DFT results

compound	space group	method	result
SnCu₂CaS₄	P3₁21, no. 152	HSE06	calculated bandgap energy 1.8 eV
Nb₂GaO₅	P-1, no. 2	r2SCAN	calculated density 4.16 g/cm3; cohesive energy of the solid 6.13 eV/atom; electronic density of states at the Fermi level N(EF) 0.163 per eV per atom